First-principles data

the reaction TiCpCl3* + Si* → TiCpCl2* + SiCl* on Si-terminated TiSi(210) (axes b < c < a) was studied in rev-vdW-DF2 (remark: this method puts whole depositions too far uphill), where its surface reaction energy ΔE, each adsorbate in its own cell equals -0.27 eV.
Within RPBE//rev-vdW-DF2, H₂O* + Br* → HBr* + OH* over Mo(321) at an Br precoverage of 6.3 per nm² (supercell area of 1.11 nm²) (remark: not checked against measurements) is found to have a surface reaction energy ΔE, each adsorbate in its own cell of 0.34 eV.
Within rev-vdW-DF2 on r2SCAN+rVV10 geometries, the reaction W-O + H2S → W-SH + H-O of one molecule with one W-O bond in non-crystalline WO₃ (at one 1.7 Å bond picked for a low transition state, with the attacked W bonded to 4 O, and the leaving O to 1 W) (remark: the same calculation in r2SCAN+rVV10 missed its lab check on reaction energies; a learned potential made the glass; other bonds change too; its cells are open ones, with large voids; the search is unsure in glasses with a metal; the attacked bond doesn't fully break) is found to have an E(product) − E(empty glass) − E(free molecule) of -0.93 eV.
Within rev-vdW-DF2, *Al(CH₃)₂Cl → *Al(CH₃)₂ + *Cl on the Al/Ru-terminated RuAl(110) facet (remark: this method puts whole depositions too far uphill) is found to have a surface reaction energy ΔE, each adsorbate in its own cell of -0.09 eV.
Within RPBE//rev-vdW-DF2, the reaction CH2C(O)CHC(O)O* → CHC(O)CHC(O)O* + H* on Pt(111) (remark: not checked against measurements) is found to have a surface reaction energy ΔE, each adsorbate in its own cell of 0.46 eV.
Within r2SCAN+rVV10, the etch step ClF3(g) → ClF2 (on 1 Al and 1 O) + F (on 1 Al) (ClF3 breaking its Cl-F bond) on bare amorphous Al2O3 (1.11 nm² cell) (remark: not checked against measurements; a lower product lies off this path; one patch of a glass that a learned potential made) is found to have a reaction energy from separated reactants to product of -3.75 eV.
Within rev-vdW-DF2//r2SCAN+rVV10, the reaction CH3* + H* → CH4(g) (recombinative desorption) at two bonded surface atoms (In-CH3 and N-H) on otherwise clean (10-10)-oriented GaN surface (1.32 nm² supercell) (remark: not checked against measurements) is found to have a reaction energy including product desorption of 1.72 eV, a reaction energy with products still adsorbed of 1.51 eV and a ΔE_des of the gaseous product of 0.21 eV.
Within RPBE//r2SCAN+rVV10, the etch step H(g) → H (on the site's neighbour Si), with none of the surface's bonds parted (the first reaction of H• near the Si-Si back bond of (*Si)2SiH2; once the site has reacted with 1 H2) on H-terminated Si₀.₅Ge₀.₅(100)-(2×1) with one H per dimer atom (near the site: one Si that starts bonded to Si at 2.35, Si at 2.36, Si at 2.39 and Ge at 2.41 Å, 1.22 nm² cell) (remark: not checked against measurements; one random arrangement of the alloy) is found to have a reaction energy from separated reactants to product of -0.69 eV.
Within r2SCAN+rVV10//rev-vdW-DF2, the surface reaction CH₃CH₂I_ads → C₂H₅_ads + I_ads on Ru(0001) with 2.0 × 10¹⁴ cm⁻² of preadsorbed CH₂CHCHCH₂ (supercell area of 1.02 nm²) (remark: not checked against measurements) is found to have a surface reaction energy ΔE, each adsorbate in its own cell of -1.92 eV.
Within optB88-vdW//rev-vdW-DF2, the reaction Al(N(CH3)2)(Me-amd)* → Al(N(CH3)2)* + Me-amd* on Al/Cu-terminated η2-CuAl(001) (axes b < c < a) (Me-amd: N,N'-dimethylacetamidinate) (remark: this method puts whole depositions too far uphill) is found to have a surface reaction energy ΔE, each adsorbate in its own cell of -0.20 eV.
Within rev-vdW-DF2, CH₃OH(ads) → CH₃O(ads) + H(ads) on Rh(111) at a F precoverage of 11.9 nm⁻² (supercell area of 1.01 nm²) (remark: not checked against measurements) is found to have a surface reaction energy ΔE, each adsorbate in its own cell of 1.39 eV.
The etch step F2(g) → F (on the site's neighbour Si) + F (on the site's own Si), with the surface's Si-Si parted (the first reaction of F2 near the Si-Si back bond of (*Si)(*SiH)SiF2; once the site has reacted with 1 HF) on H-terminated Si(110) (one H per surface Si atom) (cell area 1.25 nm²) was studied in HSE06-D3(BJ)//r2SCAN+rVV10 (remark: not checked against measurements), where its reaction energy from separated reactants to product equals -7.34 eV.
splitting of chemisorbed SiHF into adsorbed SiF and a hydrogen adatom on Si-terminated Mo₅Si₃(110) was studied in r2SCAN+rVV10//rev-vdW-DF2 (remark: not checked against measurements), where its surface reaction energy ΔE, each adsorbate in its own cell equals -0.24 eV.
The reaction O-H* + O-Mg(C5H5)* → (O)2Mg* + CpH (later ligand exchange; following O-H* + MgCp2 → O-Mg(C5H5)* + CpH; the grafted Mg is bonded to two O and one OH of the surface) on hydroxylated monoclinic HfO₂(001), with 7.6 bridging OH per nm² (cell area 1.06 nm²) was studied in r2SCAN+rVV10 (remark: not checked against measurements), where its ΔE_rxn (to separated products) equals 2.50 eV, its reaction energy to the infinitely separated products, at the most favorable site found equals 1.65 eV, its ΔE_rxn to the adsorbed products, prior to product desorption equals 1.18 eV and its energy required to desorb the gaseous product equals 1.32 eV.
The reaction Si-O + HCl → Si-Cl + H-O of one molecule with one Si-O bond in a-SiO₂ after densification (one scissile bond of 1.64 Å selected for a low-lying transition state, with 4 O around the target Si and 2 Si around the leaving O, whose other bond is at 133° to it) was studied in rev-vdW-DF2 on r2SCAN+rVV10 geometries (remark: the same calculation in r2SCAN+rVV10 missed its lab check on reaction energies; the glass is a bond-switching model), where its E(product) − E(empty glass) − E(free molecule) equals 0.55 eV.
Within rev-vdW-DF2, the SiIOCH(CH₂N(CH₃)₂)(CH₃)* → SiOCH(CH₂N(CH₃)₂)(CH₃)* + I* step on NiSi(010) (Ni/Si termination, axes b < a < c) (remark: not checked against measurements) is found to have a surface reaction energy ΔE, each adsorbate in its own cell of -0.19 eV.